First-principles data

r2SCAN gives Mn12NRh4 (P2/m) a density of states at the Fermi energy of 0.44 per eV per atom. r2SCAN predicts that HfRh2 (Pnma) has a density of states at the Fermi energy of 0.55 per eV per atom. r2SCAN gives Al3Ge4Ho2 (Cmce) a density of states at the Fermi energy of 0.23 per eV per atom. r2SCAN predicts that Mg2Sn5 (Pmmn) has a density of states at the Fermi energy of 0.43 per eV per atom. r2SCAN gives AgBi2F11 (Ibam) a density of states at the Fermi energy of 0.13 per eV per atom. r2SCAN gives Zr2TiInC (P4/mmm) a density of states at the Fermi energy of 0.46 per eV per atom. r2SCAN gives Ba5N5P (C2/m) a density of states at the Fermi energy of 0.21 per eV per atom. r2SCAN gives Y2NiIr3 (R-3m) a density of states at the Fermi energy of 0.65 per eV per atom. r2SCAN gives BBaPt4 (Pnma) a density of states at the Fermi energy of 0.24 per eV per atom. r2SCAN predicts that In4La4Y3 (Immm) has a density of states at the Fermi energy of 0.78 per eV per atom. r2SCAN gives As12Ni16Pr5Zr3 (P-62m) a density of states at the Fermi energy of 0.50 per eV per atom. r2SCAN gives NiVZr (Imma) a density of states at the Fermi energy of 1.21 per eV per atom. r²SCAN+U predicts that strontium molybdate(IV) (SrMoO3) (P4/mmm) has a density of states at the Fermi energy of 0.14 per eV per atom. r2SCAN predicts that C3Ta4Zn (P6_3/mmc) has a density of states at the Fermi energy of 0.078 per eV per atom. r2SCAN predicts that Ag4Ga4Sr3 (Immm) has a density of states at the Fermi energy of 0.48 per eV per atom. r²SCAN+rVV10 predicts that AsBiLa4Te2 (P2/m) has a density of states at the Fermi energy of 0.47 per eV per atom. r2SCAN gives Bi2Hf6Ir (P-62m) a density of states at the Fermi energy of 0.50 per eV per atom. r2SCAN predicts that Y3In4 (R-3) has a density of states at the Fermi energy of 0.67 per eV per atom. r2SCAN predicts that F11SrZr2 (Ibam) has a density of states at the Fermi energy of 0.73 per eV per atom. r2SCAN gives Pd5ZnAl6 (P2/m) a density of states at the Fermi energy of 0.25 per eV per atom. r2SCAN predicts that InNi9Y2 (Cmmm) has a density of states at the Fermi energy of 0.72 per eV per atom. r2SCAN predicts that CPbTm3 (Pm-3m) has a density of states at the Fermi energy of 0.43 per eV per atom. r2SCAN predicts that AsCuSn (P3m1) has a density of states at the Fermi energy of 0.23 per eV per atom. r2SCAN predicts that MgRh5 (Cm) has a density of states at the Fermi energy of 1.17 per eV per atom.